First-principles data

Within r²SCAN with HSE06 band edges, N on O's site in Na2Sb4O7 in C2/c (site 8f at 0.21 0.32 0.04) (remark: further charges may be stable) is found to have a charge-state transition level (2+/1+) referenced to the VBM of 0.67 eV, a charge-state transition level (2+/1+) under the CBM of 3.37 eV, a charge-state transition level (0/1−) referenced to the VBM of 1.42 eV and a charge-state transition level (0/1−) under the CBM of 2.62 eV.

Within r²SCAN, the (110) facet of chalcopyrite MgGeAs₂ (terminated by As over MgGe) is found to have a depth of empty surface states below the conduction band minimum of 0.33 eV and a direction-averaged surface stress (tensile positive) of 0.7 N/m.

The (010) facet of monoclinic Cu₂CdGeSe₃S in Cm (terminated by CuSe over CdGeSeS, from the bulk band edges) was studied in r²SCAN, where its electron affinity (EA) equals 5.02 eV.

Within HSE, an Al_Ge center in orthorhombic Ca₂GeO₄ in Pnma (remark: further charges may be stable) is found to have a zero-phonon line for electron capture in charge state 0 of 4.12 eV, a structural relaxation energy after a defect of charge 0 captures an electron of 1.54 eV, an avg. phonon energy (e⁻ capture at q = 0) of 58 meV, a lower limit of the Huang-Rhys parameter for electron capture at q = 0 of 26.5, a classical electron capture barrier ΔEb (initial charge 0) of 1.09 eV and an emission peak energy for radiative electron capture in charge state 0 of 2.59 eV.